With r2SCAN meta-GGA, we obtain for the (21-30) face of Ni2Ga intermetallic [P63/mmc] (spin-unpolarized) a γ_surf of 1.94 J m-2. Calculations on a (012)-oriented FeMn3ScYGe4 surface [Pmm2] with r2SCAN meta-GGA yield a γ_surf of 1.26 J m-2. With r2SCAN meta-GGA, we obtain for the (101) surface of ZrNiSi [Pnma] (no spin) a γ_surf of 2.08 J m-2. With r2SCAN meta-GGA, we obtain for the (010) surface of V5Si4 [Pnma] a γ_surf of 2.03 J m-2. Calculations on a (01-11)-oriented CuAg3La12Ge4S28 surface [P3] with r2SCAN meta-GGA (remark: perhaps lowered by a distortion) yield a γ_surf of 0.71 J m-2. Calculations on a (121)-oriented Sb2TeS5 surface [Pmmn] with r2SCAN+rVV10 (remark: perhaps lowered by a distortion) yield a γ_surf of 0.25 J m-2. Calculations on a (001)-oriented LaSb3Se6 surface [P21/m] with r2SCAN meta-GGA yield a γ_surf of 0.12 J m-2. With r2SCAN+rVV10, we obtain for the (21-31) surface of Ba3SeO6 [R-3] a γ_surf of 0.90 J m-2. Calculations on the (101) face of PrPd2Cu3 intermetallic [Imm2] with r2SCAN meta-GGA yield a γ_surf of 1.31 J m-2. Calculations on the (10-12) surface of Mn10Ge3Si3 [P-62m] with r2SCAN meta-GGA yield a γ_surf of 1.42 J m-2. With r2SCAN meta-GGA, we obtain for the (131) surface of ScCu4Al [Cmmm] a γ_surf of 1.64 J m-2. Calculations on the (01-1) face of NaHf5Te10 (sodium hafnium telluride) [P-1] (terminated at a different atomic plane) with r2SCAN+rVV10 yield a γ_surf of 0.21 J m-2. With r2SCAN meta-GGA, we obtain for the (100) face of Li8Hg intermetallic [I4/mmm] a γ_surf of 0.55 J m-2. Calculations on a (11-23)-oriented Ta4Sr3O12F2 surface [R-3m] with r2SCAN meta-GGA yield a γ_surf of 1.18 J m-2. Calculations on a (100)-oriented zinc(II) sulfate surface [I-4] with r2SCAN meta-GGA yield a γ_surf of 0.46 J m-2. With GGA-PBEsol, we obtain for the (10-12) surface of La5Ge3 [P63/mcm] a γ_surf of 0.85 J m-2.